r2SCAN run on (112̄0) ordered K₁.₅Na₁.₅Bi surface in P3m1, no. 156, 8.4 Å film finished: surface energy σ = 0.32 J m-2
PET-MAD-S 1.6+D3(BJ) (machine-learned potential) run on GeTeSe in P2₁/c, no. 14 finished: V/N = 30.5 Å3/atom
MACE-MPA-0 (machine-learned potential) run on LaAu2ZnAl in F222 finished: V/N = 21.4 Å3/atom
SevenNet-l3i5 (machine-learned potential) run on Rb4Au2O in C2/m (remark: without LO-TO splitting) finished: highest optical phonon frequency at Γ = 237 cm⁻¹
PBEsol run on Ta₂Nb, (101̄0) slab, about 12 Å thick ({211} on the underlying cubic axes), with V for the outermost Ta finished: vacuum work function = 4.02 eV
HSE06 run on AgC2N2H4S in P-1 finished: theoretical width of the largest electronic gap close to EF = 4.364 eV, theoretical energy gap between occupied and unoccupied states = 4.364 eV
HSE06 run on Hf6N5 in C2/m, neutral N vacancy (site 2 of 3), 33-atom cell finished: DOS near EF (about ±0.4 eV) = 0.297 states/eV per atom
r2SCAN run on Li₂CaAg₂P₂ in R3̄m, no. 166 finished: V/N = 17.5 Å3/atom
HSE06 run on La8SnSb3Te4 in R-3m finished: DOS near EF (about ±0.4 eV) = 0.322 states/eV per atom
AM05 run on Hg₂SiTe₄ in I4̄2m, no. 121, neutral Hg vacancy (V(Hg)), 35-atom cell, from the pure elements (remark: doubtful: it includes the strain energy of another functional's geometry) finished: E_form = 1.66 eV
PBEsol run on BaTa₂S₆ in C2/m, no. 12 finished: harmonic mean of the directional hole effective masses = 0.482 mₑ
HSE06 run on La₆Ag₅Al in Cmmm, no. 65 (remark: doubtful: it includes the strain energy of another functional's geometry) finished: formation enthalpy = -0.30 eV/atom